Simulation summary

* amorphous In53Ga37Zr10 oxide: r2SCAN with HSE06's shift (remark: a learned potential made the glass) refractive index at 633 nm 2.035
* amorphous Sn$_{0.63}$In$_{0.26}$Hf$_{0.11}$O$_{1.87}$: r2SCAN with HSE06's shift (remark: a learned potential made the glass) calculated Tauc gap 2.47 eV, refractive index at 633 nm 2.078
* amorphous In38Sn24Al21Ga17 oxide: r2SCAN with HSE06's shift (remark: a learned potential made the glass) refractive index at 633 nm 1.981
* amorphous B$_{22}$Fe$_{68}$Ta$_5$W$_5$: r2SCAN (remark: a learned potential made the glass) material density 8.928 g/cm³, mean coordination number 12.1, mean bond length ⟨d⟩ 2.492 Å, formation energy per atom (E$_{form}$) 0.0379 eV/atom